First-principles data

1. isolated Sr⁰–Sb⁰ atom pair, lowest electronic state found, relative to the separate atoms: scalar-relativistic PBE0 (remark: not checked against measurements) interaction energy (0.7 Å apart) 979.7 eV, interaction energy (0.8 Å apart) 591.9 eV, interaction energy (0.9 Å apart) 369.7 eV, interaction energy (1 Å apart) 241.0 eV, interaction energy (1.1 Å apart) 162.6 eV, interaction energy (1.2 Å apart) 111.9 eV
2. isolated Te⁰–Ba⁰ atom pair, lowest electronic state found, relative to the separate atoms: scalar-relativistic ωB97M-V (remark: not checked against measurements) interaction energy (1.4 Å apart) 79.68 eV, interaction energy (1.5 Å apart) 56.70 eV, interaction energy (1.6 Å apart) 40.14 eV, interaction energy (1.8 Å apart) 19.63 eV, interaction energy (2 Å apart) 8.367 eV, interaction energy (2.2 Å apart) 2.122 eV
3. isolated Y⁰–Xe⁰ atom pair, lowest electronic state found, relative to the separate atoms: scalar-relativistic ωB97M-V (remark: not checked against measurements) interaction energy (3.75 Å apart) 0.032 eV
4. an isolated pair of neutral B and In atoms, lowest electronic state found, relative to the separate atoms: scalar-relativistic r2SCAN (remark: not checked against measurements) interaction energy (1.5 Å apart) 4.177 eV, interaction energy (1.6 Å apart) 1.891 eV, interaction energy (1.8 Å apart) -0.694 eV, interaction energy (2 Å apart) -1.701 eV
5. isolated Al⁰–Se⁰ atom pair, lowest electronic state found, relative to the separate atoms: scalar-relativistic r2SCAN (remark: not checked against measurements; the basis may hold a barely bound electron too tightly) interaction energy (0.6 Å apart) 520.3 eV
6. isolated He⁰–Re⁰ atom pair, lowest electronic state found, relative to the separate atoms: scalar-relativistic ωB97M-V (remark: not checked against measurements; lacks spin-orbit coupling, which matters here) interaction energy (1.2 Å apart) 8.633 eV, interaction energy (1.3 Å apart) 5.868 eV, interaction energy (1.4 Å apart) 4.255 eV, interaction energy (1.5 Å apart) 3.350 eV, interaction energy (1.6 Å apart) 2.564 eV, interaction energy (1.8 Å apart) 1.526 eV
7. isolated Ru⁰–Pb⁰ atom pair, lowest electronic state found, relative to the separate atoms: scalar-relativistic Hartree-Fock (remark: not checked against measurements) interaction energy (0.9 Å apart) 478.7 eV, interaction energy (1 Å apart) 305.9 eV
8. isolated Y⁰–Zr⁰ atom pair, lowest electronic state found, relative to the separate atoms: scalar-relativistic PBE0 (remark: not checked against measurements) interaction energy (0.7 Å apart) 771.3 eV, interaction energy (0.8 Å apart) 485.9 eV, interaction energy (0.9 Å apart) 311.4 eV, interaction energy (1 Å apart) 200.7 eV, interaction energy (1.1 Å apart) 130.4 eV, interaction energy (1.2 Å apart) 84.33 eV
9. isolated I⁰–Au⁰ atom pair, lowest electronic state found, relative to the separate atoms: scalar-relativistic MP2 (remark: not checked against measurements) interaction energy (1.6 Å apart) 21.93 eV, interaction energy (1.8 Å apart) 6.891 eV, interaction energy (2 Å apart) 0.546 eV, interaction energy (2.2 Å apart) -1.889 eV, interaction energy (2.4 Å apart) -2.558 eV
10. an isolated pair of neutral Sr and Zr atoms, lowest electronic state found, relative to the separate atoms: scalar-relativistic MP2 (remark: not checked against measurements) interaction energy (0.3 Å apart) 9495.0 eV, interaction energy (0.6 Å apart) 1264.7 eV, interaction energy (0.7 Å apart) 756.0 eV, interaction energy (0.8 Å apart) 480.3 eV, interaction energy (0.9 Å apart) 312.5 eV, interaction energy (1 Å apart) 205.3 eV
11. isolated Ne⁰–Al⁰ atom pair, lowest electronic state found, relative to the separate atoms: scalar-relativistic MP2 (remark: not checked against measurements; the basis may hold a barely bound electron too tightly) interaction energy (0.125 Å apart) 6874.0 eV
12. isolated Be⁰–Ti⁰ atom pair, lowest electronic state found, relative to the separate atoms: scalar-relativistic MP2 (remark: not checked against measurements; less sure, as one determinant describes the pair poorly) interaction energy (2.2 Å apart) 0.206 eV
13. isolated F⁰–S⁰ atom pair, lowest electronic state found, relative to the separate atoms: scalar-relativistic PBE0 (remark: not checked against measurements) interaction energy (0.1 Å apart) 10713.1 eV, interaction energy (0.125 Å apart) 7522.4 eV, interaction energy (0.15 Å apart) 5558.2 eV, interaction energy (0.2 Å apart) 3308.0 eV, interaction energy (0.25 Å apart) 2090.6 eV, interaction energy (0.3 Å apart) 1380.8 eV
14. an isolated pair of neutral Ru and Bi atoms, lowest electronic state found, relative to the separate atoms: scalar-relativistic LDA (remark: not checked against measurements) interaction energy (0.9 Å apart) 483.0 eV, interaction energy (1 Å apart) 306.6 eV, interaction energy (1.1 Å apart) 198.4 eV
15. an isolated pair of neutral Ga and Mo atoms, lowest electronic state found, relative to the separate atoms: scalar-relativistic LDA (remark: not checked against measurements) interaction energy (0.3 Å apart) 8256.0 eV, interaction energy (0.35 Å apart) 5557.6 eV, interaction energy (0.4 Å apart) 3841.6 eV, interaction energy (0.45 Å apart) 2748.5 eV, interaction energy (0.5 Å apart) 2027.7 eV, interaction energy (0.6 Å apart) 1074.5 eV
16. isolated C⁰–I⁰ atom pair, lowest electronic state found, relative to the separate atoms: scalar-relativistic PBE0 (remark: not checked against measurements) interaction energy (1.8 Å apart) -2.524 eV, interaction energy (2 Å apart) -3.107 eV